{"formula": "zincblende BN", "case": "N self-interstitial (N_i), charge 0, spin 1/2, about D2 symmetry, nucleus: B with 4 N at 1.55 to 1.56 Å, 6.03 Å from the atom with the most spin, mean of 4 alike", "xc": "PBEsol on HSE06 geometries", "isotropic hyperfine parameter a for ¹¹B [MHz]": 2.32, "b(¹¹B) (A∥ = a + 2b) [MHz]": 0.10, "¹¹B quadrupolar coupling constant C_Q [MHz]": 0.07, "Voronoi spin population of the atom [electrons]": 0.001}